First-principles data

A slab model of the (0001) surface of gadolinium oxide (approx. thickness 12 Å, Se instead of the outermost O) was studied in HSEsol, where its magnetization M equals 2.80 Bohr magnetons per atom.

Within r²SCAN, VIn3O6 (R3) is found to have an energy at which optical absorption first reaches 10 per micrometre of 3.410 eV, a R at 589 nm of 14.64 %, a refractive index n (λ = 589 nm) of 2.238, a 589 nm extinction coefficient of 0.057, a refractive index n (λ = 193 nm) of 2.232 and a 193 nm extinction coefficient of 1.228.

Sc5Sb4S (I4/mmm) was studied in GGA-PBEsol, where its DOS within ~0.2 eV of EF equals 0.275 states/eV per atom.

Within r²SCAN, the Si_Zn× defect (4-fold site) in Ca2Zn6Si3 (P31m) (vs. pure elements, 33 atoms/cell) is found to have an energy of formation of 0.35 eV.

Sr3Au2Al7 (R-3m) was studied in GGA-PBEsol, where its elastic stiffness constant C33 equals 136.6 GPa, its elastic stiffness constant C44 equals 45.62 GPa, its ν_VRH equals 0.231, its longitudinal wave speed cL in a polycrystal equals 4.713 km/s, its transverse wave speed cT in a polycrystalline solid equals 2.789 km/s and its θD from elastic constants equals 331.9 K.

Within r²SCAN, the Cu2SiS3(110) surface (Cmc2_1) (10.9 Å thick) is found to have an ionization potential (IP) of 5.46 eV.

The Vac_Sn× defect (next to 1 S and 3 Se) in a sheet of Sn3Se3S (28-atom supercell) was studied in WC (remark: doubtful), where its ionization potential (IP) equals 4.92 eV.

Sn substituting for Ge in GeS2 (P42/nmc) (1 in 8) was studied in HSE06+D3(BJ), where its energy of substitution equals 0.03 eV.

Sc4Ag2ZnAl (R-3m) was studied in HSE, where its DOS within ~0.4 eV of EF equals 0.547 states/eV per atom.

Within evGW0@r2SCAN, Al2SnBr6 (R3) (remark: doubtful: the step to a band edge, which was taken from another method's bands, may not hold here) is found to have a calculated electronic band gap of 4.34 eV.

Within r²SCAN, Tl2MnBr4Cl2 (I4/mmm) is found to have a cell volume per atom of 28.6 Å³ per atom.

Within WC, Y6P2As3Sb (C2/m) is found to have a DOS within ~0.4 eV of EF of 0.133 states/eV per atom.

the V2Sn(100) surface (I4/mmm) (8.1 Å thick) was studied in r2SCAN+rVV10, where its E_vac − EF equals 3.88 eV.

Within GGA-PBEsol, HfTiZrNi4Si4 (Imm2) is found to have a Voigt–Reuss–Hill shear modulus of 116.4 GPa, a Hill-averaged Young's modulus of 289.3 GPa, a max. Γ phonon freq. (computed cell) of 432.6 cm-1, a mixing energy relative to Hf2ZrNi4Si4 and Ti2ZrNi4Si4 in the Immm structure of 4.906 meV atom⁻¹, a ν_VRH of 0.243 and a longitudinal wave speed cL in a polycrystal of 6.769 km/s.

Within r²SCAN, Mg2Sc2Pd (I4/mmm) is found to have a formation energy per atom of -0.40 eV atom⁻¹.

Within GGA-PBEsol, the AgZnGaS3(010) surface (Cm) (3.8 Å thick) is found to have a surface energy γ of 0.35 J m-2.